DFT results

Formula & Symmetry & Functional & Result \\
\hline
Sr6AuN & C2/m, No. 12 & r2SCAN+rVV10 & shortest Sr–N bond length 2.63 Å; shortest Sr–Au bond length 3.07 Å \\
BaCaSi & No. 62 & r2SCAN & shortest Ca–Si bond length 3.09 Å; shortest Ba–Si bond length 3.39 Å \\
Ca$_{2}$Au$_{5}$Si$_{2}$ & No. 123 & r2SCAN & nearest-neighbour Si–Si distance 2.40 Å; shortest Au–Si bond length 2.49 Å; nearest-neighbour Au–Au distance 3.05 Å; shortest Ca–Au bond length 3.05 Å \\
SrAg2RuF8 & P2/m, No. 10 & r2SCAN & shortest Ru–F bond length 1.89 Å; shortest Ag–F bond length 2.36 Å; shortest Sr–F bond length 2.44 Å \\